transition-state theory on RPBE//r2SCAN+rVV10 predicts that the reaction MeOH → OMe* + H* (dissociative adsorption) on bare Ge(100), with buckled dimers (p(2×2)) (1.28 nm² surface cell) (remark: r2SCAN+rVV10 missed its lab check on barriers) has a decadic logarithm of the rate per available site in 1/s, from the gas phase over the barrier, at 1 Torr and 100 °C of -7.8, a decadic logarithm of the rate per available site in 1/s, from the gas phase over the barrier, at 1 Torr and 200 °C of -6.0, a decadic logarithm of the rate per available site in 1/s, from the gas phase over the barrier, at 1 Torr and 300 °C of -4.8 and a decadic logarithm of the rate per available site in 1/s, from the gas phase over the barrier, at 1 Torr and 400 °C of -3.9.
transition-state theory on rev-vdW-DF2//r2SCAN+rVV10 predicts that the reaction O-AlMeCl* + H → O-AlCl* + CH4 (ligand's removal by a hydrogen atom; following O-H* + AlMe2Cl → O-AlMeCl* + CH4; the grafted Al is bonded to one O and one OH of the surface) on α-cristobalite SiO2(101) with 4.9 single silanols per nm² (1.63 nm² cell) (remark: not checked against measurements) has a decadic logarithm of the rate of passage over the barrier (s⁻¹ per empty site) starting from gas at 1 Torr and 100 °C of -4.2, a decadic logarithm of the rate of passage over the barrier (s⁻¹ per empty site) starting from gas at 1 Torr and 200 °C of -2.2, a decadic logarithm of the rate of passage over the barrier (s⁻¹ per empty site) starting from gas at 1 Torr and 300 °C of -0.9 and a decadic logarithm of the rate of passage over the barrier (s⁻¹ per empty site) starting from gas at 1 Torr and 400 °C of 0.0.
transition-state theory on HSE06-D3(BJ)//r2SCAN+rVV10 predicts that the reaction GeH3SiH3(g) → GeH3* + SiH3* (dissociative adsorption) at the two atoms of one dimer (bare Si and bare Si) on (2×1)-reconstructed Si(001) slab with the remaining surface sites capped by H atoms (2.36 nm² supercell) (remark: r2SCAN+rVV10 missed its lab check on barriers; a lower path may exist) has a decadic logarithm of the rate of passage over the barrier (s⁻¹ per empty site) starting from gas at 1 Torr and 400 °C of -0.1, a decadic logarithm of the rate of passage over the barrier (s⁻¹ per empty site) starting from gas at 1 Torr and 600 °C of 0.4, a decadic logarithm of the rate of passage over the barrier (s⁻¹ per empty site) starting from gas at 1 Torr and 800 °C of 0.7, a decadic logarithm of the rate of passage over the barrier (s⁻¹ per empty site) starting from gas at 1 Torr and 1000 °C of 1.0, a log10(k$_f$/s⁻¹) at 400 °C starting from the adsorbed pre-reaction complex of 6.0 and a log10(k$_f$/s⁻¹) at 600 °C starting from the adsorbed pre-reaction complex of 7.5.